DFT results

Ge3 La4 (No. 220), neutral lanthanum vacancy (V_La), calculated in a cell of 28 atoms by DFT-HSE06 (remark: doubtful) -> density of electronic states g(E) within roughly 0.4 eV on either side of the Fermi level 0.517 states/eV per atom
Ag1 Cu1 O4 Ru1 (No. 74) by DFT-r2SCAN -> density of electronic states g(E) within roughly 0.4 eV on either side of the Fermi level 0.235 states/eV per atom, spin polarisation of the electronic states near the Fermi level -11.01 %, largest atomic spin magnetic moment 1.601 μ_B
Cu1 Ga1 Mn4 Se8 (No. 119), neutral gallium antisite on the manganese site (Ga_Mn), calculated in a cell of 28 atoms by r²SCAN+rVV10 -> density of electronic states g(E) within roughly 0.4 eV on either side of the Fermi level 0.334 states/eV per atom, spin polarisation of the electronic states near the Fermi level 92.66 %, net spin magnetisation per cell 27.96 μ_B, largest atomic spin magnetic moment 4.100 μ_B
Mo1 S2 Se2 Ti1 (No. 156), sulfur-site phosphorus (P_S) (next to 3 Ti), on 1 of 8 sublattice sites by rVV10 -> density of electronic states g(E) within roughly 0.4 eV on either side of the Fermi level 0.282 states/eV per atom
Ga1 Hf2 Zn3 (No. 25) by DFT-r2SCAN -> density of electronic states g(E) within roughly 0.4 eV on either side of the Fermi level 0.403 states/eV per atom
Co6 Ge4 Hf1 Si2 (No. 149), germanium-site gallium (Ga_Ge) (site 1 of 3), on 1 of 12 sublattice sites by OFR2 (remark: doubtful: the cells may differ in a second way, such as a distortion that only some of them made, so their differences needn't come from the stated change) -> density of electronic states g(E) within roughly 0.4 eV on either side of the Fermi level 0.589 states/eV per atom
Ir3 W2 Zn1 (No. 123), zinc-site cadmium (Cd_Zn), on 1 of 4 sublattice sites by DFT-r2SCAN -> density of electronic states g(E) within roughly 0.4 eV on either side of the Fermi level 0.457 states/eV per atom
Au1 Cu3 Sn4 (No. 164) by vdW-DF2 -> density of electronic states g(E) within roughly 0.4 eV on either side of the Fermi level 0.356 states/eV per atom
Al3 Cu2 Pt3 (No. 99) by DFT-PBEsol -> density of electronic states g(E) within roughly 0.4 eV on either side of the Fermi level 0.372 states/eV per atom
Z-phase NbCrN, chromium-site aluminum (Al_Cr), on 1 of 8 sublattice sites by HISS -> density of electronic states g(E) within roughly 0.4 eV on either side of the Fermi level 0.207 states/eV per atom
Ga3Al3N4As2 (P3m1), Ge substituting for Al (next to 3 N), 1 in 9 by DFT-HSE06 -> density of electronic states g(E) within roughly 0.4 eV on either side of the Fermi level 0.065 states/eV per atom
BaMg6Sn2 (P4/mmm), Al substituting for Mg (14-fold site), 1 in 24 by MS1 -> density of electronic states g(E) within roughly 0.4 eV on either side of the Fermi level 0.344 states/eV per atom